DFT results

With DFT (PBEsol), we obtain for a (100)-oriented LaIrGa3 surface (space group I4mm, No. 107) (4.3 Å thick layer) a γ_surf of 1.26 J/m². With SCAN+rVV10, we obtain for a (11-20)-oriented Sc3Sb2S surface (space group P-3m1, No. 164) (7.8 Å thick layer) (remark: doubtful: it includes the strain energy of another functional's geometry) a γ_surf of 1.13 J/m². With WC, we obtain for a (100)-oriented BaCaCdSb2 surface (space group Cmc2_1, No. 36) (9.4 Å thick layer) (remark: doubtful: it includes the strain energy of another functional's geometry) a γ_surf of 0.78 J/m². With rMS-RPBEl, we obtain for a (110)-oriented PbBrI surface (space group Pnma, No. 62) (10.0 Å thick layer) (remark: doubtful: it includes the strain energy of another functional's geometry) a γ_surf of 0.05 J/m². With MACE-MPA-0 (machine-learned potential), we obtain for the (100) surface of LaNiGeN (space group P4/nmm) (3.8 Å film) a γ_surf of 0.95 J/m². Calculations on the (010) surface of Sc2Te3 (space group Immm) (14.4 Å film) with HISS (remark: doubtful: it includes the strain energy of another functional's geometry) yield a γ_surf of 0.30 J/m². Calculations on a (101)-oriented AgCu9 surface (space group P4/mmm, No. 123) (5.1 Å thick layer) with SevenNet-l3i5 (machine-learned potential) yield a γ_surf of 1.39 J/m². Calculations on the (110) surface of MgHfPtPd (space group F-43m) (9.1 Å film) with PET-OMat-S (machine-learned potential) yield a γ_surf of 1.27 J/m².